Crystal & Case & Functional & Result \\
\hline
p(2×2) buckled-dimer model of the bare Si₀.₅Ge₀.₅(100) surface & recoil ejection of Ge from the surface, kick along the outward normal to the Ge atom, which has 2 Ge-Ge and 1 Ge-Si bonds to the surface and is outermost, 1.22 nm² cell at 0 K, one trajectory after a recoil of 7.518 eV & r²SCAN molecular dynamics & kinetic energy of the germanium atom's motion normal to the surface at 13.26 fs into the trajectory 6.69 eV; kinetic energy of the germanium atom's motion normal to the surface at 24.39 fs into the trajectory 5.35 eV; kinetic energy of the germanium atom's motion normal to the surface at 39.78 fs into the trajectory 3.73 eV; kinetic energy of the germanium atom's motion normal to the surface at 58.18 fs into the trajectory 2.58 eV; kinetic energy of the germanium atom's motion normal to the surface at 75.94 fs into the trajectory 1.93 eV; kinetic energy of the germanium atom's motion normal to the surface at 99.55 fs into the trajectory 1.35 eV \\
clean Ge(100)-p(2×2) with buckled dimers & recoil ejection of Ge from the surface, outermost Ge atom (3 Ge–Ge bonds to the surface) given a recoil energy of 6.674 eV along the outward normal, 1.28 nm² cell, 0 K, single trajectory & r²SCAN molecular dynamics & kinetic energy of the germanium atom's motion normal to the surface at 13.92 fs into the trajectory 5.85 eV; kinetic energy of the germanium atom's motion normal to the surface at 25.88 fs into the trajectory 4.55 eV; kinetic energy of the germanium atom's motion normal to the surface at 42.75 fs into the trajectory 3.03 eV; kinetic energy of the germanium atom's motion normal to the surface at 63.22 fs into the trajectory 2.09 eV; kinetic energy of the germanium atom's motion normal to the surface at 82.89 fs into the trajectory 1.59 eV; kinetic energy of the germanium atom's motion normal to the surface at 109.53 fs into the trajectory 1.15 eV \\